monoclinic As$_2$Se$_3$, Ta interstitial defect (Ta$_\text{i}$) by r²SCAN+rVV10 with HSE06 band edges (remark: a lower state may be missing; a charge may not be stable; a further charge may be stable) → highest stable charge 4 e, lowest stable charge -2 e
amorphous gallium zinc oxide with an atomic Ga:Zn ratio of 1:2, Ga atom (neighbours O at 1.87, 1.88 and 1.91 Å; H at 1.52 Å; nearest metal Ga at 3.01 Å; 1.52 Å from the defect) at interstitial H (charge -1; as H on metal; nearest metals Ga at 1.5 Å, Zn at 2.2 Å, Zn at 2.3 Å, Zn at 2.9 Å and Zn at 3.4 Å) by LAK ΔSCF on r²SCAN geometries (remark: not checked against measurements; a learned potential made the glass; usually not the lowest form at this charge; without the cell's charged background, about 0.2 eV higher per unit of positive charge) → core-level Ga 2p binding-energy shift (relative to its element's mean in the defect-free film) -0.14 eV
the reaction SiCl2SiCl3* → SiCl3* + SiCl2* on Si-terminated NiSi2(111) by harmonic transition-state theory on optB88-vdW//rev-vdW-DF2 (remark: the same calculation in rev-vdW-DF2 missed its lab check on barriers; further bonds break past the saddle) → log10 of the forward rate constant in s⁻¹ (200 °C) 6.8, log10 of the forward rate constant in s⁻¹ (300 °C) 7.8, log10 of the forward rate constant in s⁻¹ (400 °C) 8.6, log10 of the backward rate constant in s⁻¹ (300 °C, per site at unit coverages) 5.5
ZnCl$_2$/Co(0001) by r²SCAN+rVV10//rev-vdW-DF2 (remark: the same calculation in rev-vdW-DF2 missed its lab check on binding energies; some starts fell apart, so it may be short-lived) → harmonic free energy of adsorption at 10 Pa (200 °C) -0.67 eV, harmonic free energy of adsorption at 10 Pa (300 °C) -0.45 eV, harmonic free energy of adsorption at 10 Pa (400 °C) -0.23 eV